First-principles data

Within Boltzmann equation in PET-MAD, on a structure that the potential relaxed and DFT didn't, with Be's mass set to 28, Be4SiAs2Se3 [I-4m2, No. 119] (temperature: 300, mass of: Be, mass: 28.0) is found to have an average lattice thermal conductivity at 300 K from the Boltzmann transport equation (machine-learned potential, mass of one element changed) of 47.26 W/(m·K), a largest principal value of the MLIP-BTE lattice thermal conductivity tensor at 300 K after mass substitution on one element of 54.11 W/(m·K), a phonon thermal conductivity κ_ph in the lowest-κ direction at 300 K, from the Boltzmann equation with an ML potential and a modified mass for one element of 33.55 W/(m·K), a lattice thermal conductivity anisotropy ratio κ_max/κ_min at 300 K (BTE, machine-learned potential, one element's mass changed) of 1.61, a directionally averaged lattice thermal conductivity of the isotopically pure crystal at 300 K from the Boltzmann transport equation using a machine-learned interatomic potential, with a modified mass for one element of 51.13 W/(m·K) and a mean relative phonon linewidth at 300 K (BTE, machine-learning potential, one element's mass changed) of 0.37 %.
Mg13Se7S6 [R-3, No. 148] (temperature: 300, mass of: S, mass: 79.0) was studied in Boltzmann equation in PET-MAD, on a structure that the potential relaxed and DFT didn't, with S's mass set to 79, where its average lattice thermal conductivity at 300 K from the Boltzmann transport equation (machine-learned potential, mass of one element changed) equals 3.73 W/(m·K), its largest principal value of the MLIP-BTE lattice thermal conductivity tensor at 300 K after mass substitution on one element equals 4.19 W/(m·K), its phonon thermal conductivity κ_ph in the lowest-κ direction at 300 K, from the Boltzmann equation with an ML potential and a modified mass for one element equals 3.51 W/(m·K), its lattice thermal conductivity anisotropy ratio κ_max/κ_min at 300 K (BTE, machine-learned potential, one element's mass changed) equals 1.19, its directionally averaged lattice thermal conductivity of the isotopically pure crystal at 300 K from the Boltzmann transport equation using a machine-learned interatomic potential, with a modified mass for one element equals 3.78 W/(m·K) and its mean relative phonon linewidth at 300 K (BTE, machine-learning potential, one element's mass changed) equals 3.28 %.
KBaGeNbO6 [F-43m] (temperature: 300, mass of: Ba, mass: 87.6) was studied in Boltzmann equation in PET-MAD, on a structure that the potential relaxed and DFT didn't, with Ba's mass set to 87.6, where its average lattice thermal conductivity at 300 K from the Boltzmann transport equation (machine-learned potential, mass of one element changed) equals 10.01 W/(m·K), its largest principal value of the MLIP-BTE lattice thermal conductivity tensor at 300 K after mass substitution on one element equals 10.01 W/(m·K), its phonon thermal conductivity κ_ph in the lowest-κ direction at 300 K, from the Boltzmann equation with an ML potential and a modified mass for one element equals 10.01 W/(m·K), its lattice thermal conductivity anisotropy ratio κ_max/κ_min at 300 K (BTE, machine-learned potential, one element's mass changed) equals 1.00, its directionally averaged lattice thermal conductivity of the isotopically pure crystal at 300 K from the Boltzmann transport equation using a machine-learned interatomic potential, with a modified mass for one element equals 10.11 W/(m·K) and its mean relative phonon linewidth at 300 K (BTE, machine-learning potential, one element's mass changed) equals 1.80 %.
Within Boltzmann equation in PET-MAD, on a structure that the potential relaxed and DFT didn't, with Na's mass set to 6.9, Na2TaNbO4 [P-6m2, No. 187] (temperature: 300, mass of: Na, mass: 6.9) is found to have an average lattice thermal conductivity at 300 K from the Boltzmann transport equation (machine-learned potential, mass of one element changed) of 33.01 W/(m·K), a largest principal value of the MLIP-BTE lattice thermal conductivity tensor at 300 K after mass substitution on one element of 47.13 W/(m·K), a phonon thermal conductivity κ_ph in the lowest-κ direction at 300 K, from the Boltzmann equation with an ML potential and a modified mass for one element of 4.75 W/(m·K), a lattice thermal conductivity anisotropy ratio κ_max/κ_min at 300 K (BTE, machine-learned potential, one element's mass changed) of 9.92, a directionally averaged lattice thermal conductivity of the isotopically pure crystal at 300 K from the Boltzmann transport equation using a machine-learned interatomic potential, with a modified mass for one element of 33.03 W/(m·K) and a mean relative phonon linewidth at 300 K (BTE, machine-learning potential, one element's mass changed) of 0.70 %.